First-principles data

When a C–Ga defect pair (C_O–Ga_Si) in quartz (silicon dioxide) [P3221] (global-minimum configuration found for each charge state) is calculated with HSE06 (remark: the pair may not be bound; the supercell may bias an open shell's anisotropy; depends on the cell's size; not checked against measurements), the Fermi level above EV at which the stable charge state changes between -1 and -2, for a hydrostatic volume change of -1.5% is 5.978 eV, the Fermi level above EV at which the stable charge state changes between -1 and -2, for a hydrostatic volume change of +1.5% is 6.124 eV, the defect level E(-1/-2) − Ev, (001) biaxial strain of -2% is 5.954 eV, the ε(-1/-2) − E_VBM for the lowest-energy orientation under [100] uniaxial stress at -1% strain is 5.999 eV and the ε(-1/-2) − E_VBM for the lowest-energy orientation under [100] uniaxial stress at +1% strain is 6.025 eV.

We ran PBE0-D3(BJ)/SMD//B3LYP-D4 on HF2⁻-mediated Ge–Si bond scission in the SiGe model cluster Ge(SiH3)(OH)2-SiH3 in water (extra explicit waters: 6, etchant: 1 M, mechanism: associative) (remark: this method missed its lab check; the change with temperature is unreliable; ωB97M-V's barriers for Ge and SiGe are far above those from measured etch rates) and found that its log10 of the pseudo-first-order Eyring rate constant per bond in s⁻¹ at 80 °C and 1 mol/L etchant is -8.2.